Calculated properties

Task: estimate the PBEsol+SOC result for AlAgCsFrCl$_6$ [F-43m].
Answer: ν (Hill average) 0.343, polycrystalline P-wave velocity 3.290 km/s, polycrystalline transverse sound velocity 1.609 km/s and θ$_D$ from elastic constants 181.6 K

Task: estimate the PBEsol result for Ir$_3$Pt$_3$GeSi$_2$ [P-62m].
Answer: volume per atom 14 Å³ per atom

Task: estimate the SevenNet-l3i5 (machine-learned potential) result for AuRuNb$_6$ [Pm-3].
Answer: arithmetic mean of the Voigt and Reuss shear moduli 43.69 GPa, Hill Young's modulus E$_H$ 121.9 GPa, second-order elastic constant C$_{11}$ 276.1 GPa, second-order elastic constant C$_{12}$ 153.2 GPa, second-order elastic constant C$_{44}$ 34.67 GPa and ν (Hill average) 0.395

Q: What does r2SCAN give for InCdSbSe [R3m] (remark: without LO-TO splitting)?
A: The highest-frequency Γ mode without LO–TO splitting is 188 cm-1.

Q: What does PBEsol give for LiC2S2 [C2/m] (remark: without LO-TO splitting)?
A: The highest-frequency Γ mode without LO–TO splitting is 1477 cm-1.

Q: What does sX-LDA give for Pb2Sb2O4BrCl [Amm2] (+1.6% uniaxial strain along [001])?
A: The computed smallest direct gap is 2.589 eV.

Q: What does r2SCAN give for NbRb$_2$SeCl$_5$ [I4mm] (at p = 6 GPa)?
A: The relative change in volume ΔV/V$_0$ is -18.78 %.

Task: estimate the PBEsol result for Al$_2$MoTi [Imm2].
Answer: lowest zone-centre optic mode frequency (negative when imaginary) 147.8 cm-1

Q: What does PBEsol give for Zn$_2$Ag$_2$LaMg [P-3m1]?
A: The bulk modulus K is 71 GPa.

Q: What does MS-B86bl give for Sn$_2$CrTiO$_8$ [Immm]?
A: The computed VBM–CBM gap is 0.4 eV.

Q: What does PBEsol give for Mg3Zn2S3Se2 [R3m]?
A: The total (electronic + ionic) dielectric constant is 8.

Task: estimate the MACE-MPA-0 (machine-learned potential) result for CoLi$_2$Sr$_2$O$_2$S$_2$ [I4/mmm] (-0.75% [001] uniaxial strain) (remark: doubtful: it relaxed to a cell whose proportions differ from the given one's by over 8%).
Answer: volume per atom 16 Å³ per atom